Q: What does r2SCAN give for Ca2Al(SO4)2ClF2·4H2O [I4/m]?
A: The modulus of rigidity is 24.7 GPa, the Young's modulus E is 63.0 GPa, the lateral contraction ratio ν is 0.27, the ρ is 2.38 g/cm³, the inverse volume compressibility is 44.3 GPa and the universal elastic anisotropy (A_U) is 1.7.

Q: What does r2SCAN+U give for Sr3TiMo2O9 [C2]?
A: The mean net atomic charge of Sr from Bader analysis is 1.64 e, the mean net atomic charge of Ti from Bader analysis is 2.36 e, the mean net atomic charge of Mo from Bader analysis is 2.35 e and the mean net atomic charge of O from Bader analysis is -1.33 e.

Q: What does r2SCAN give for Y7Ir2Te2 [Imm2]?
A: The ΔH_f is -1.0 eV/atom.

Q: What does r2SCAN give for La2Ir3PdAs4 [P-4m2]?
A: The wavelength at the reflectance minimum is 510 nm and the reflectance at the dip is 36 %.

Q: What does r2SCAN+U give for AcV3(BO3)4 [R3]?
A: The boron 2p occupation number per atom is 1.0, the occupied B 2p band center relative to the valence band maximum is -6.15 eV, the oxygen 2p occupation number per atom is 4.9 and the occupied O 2p band center relative to the valence band maximum is -4.51 eV.

Task: estimate the r2SCAN+rVV10 result for Cs6BaBr8 [R-3].
Answer: average electron effective mass 0.41 m_0

Task: estimate the r2SCAN+rVV10 result for BiSbSeBr [R-3m].
Answer: unsigned quadrupole coupling constant (QCC) of Sb 153 MHz, highest nuclear quadrupole resonance frequency of antimony 45.9 MHz, V_zz(Se) -4.14 ×10²¹ V/m², asymmetry parameter η of the Se EFG tensor 0.00, V_zz(Br) 7.71 ×10²¹ V/m² and asymmetry parameter η of the Br EFG tensor 0.00

Task: estimate the r2SCAN result for La3Rh2Sn4 [C2/m].
Answer: ΔH_f -0.9 eV/atom